Calculated properties

Formula & Space group & Method & Result & experimental value \\
\hline
KAuO2 & Cmcm & DFT-PBE & density 5.40 g/cm³; energy above competing phases -157 meV/atom; cohesive energy 3.37 eV/atom & KAuO2 (Pmmm): density = 7.06 g/cm³ (X-ray powder diffraction) \\
CsNaSe & P6_3/mmc & DFT-HSE06 & computed band gap 2.86 eV & - \\
ScCo2Al & Fm-3m & DFT-PBE & density 5.93 g/cm³; energy above competing phases -29 meV/atom; cohesive energy 4.90 eV/atom; states at Fermi level 0.13 per eV per atom & - \\
KMgScSe3 & R3m & r2SCAN+rVV10 & formation energy -1.72 eV/atom & - \\